[r2SCAN meta-GGA] BaAg₂Sn₂ (space group I4/mmm), (100) face, 9.6 Å film: mean distance to the nearest neighbour = 2.927 Å, distance between the film's outermost nuclei = 7.828 Å, shortest distance between two atoms = 2.776 Å
[r²SCAN+D3(BJ)] YLuO₃ (space group R3c), (112̄0) face, 11.4 Å film: ionization potential = 5.77 eV
[r2SCAN meta-GGA] Cu₃Ga₃Se₂Te₄ (space group Cc), neutral Te-on-Se antisite (TeSe) (site 2 of 2), 24-atom cell, from the pure elements: formation energy = 0.42 eV
[r2SCAN meta-GGA] L12 Pt₃Sn, Be at the Pt position (BePt), 4.17% Be: density of states within about 0.4 eV of the Fermi level = 0.306 states/eV per atom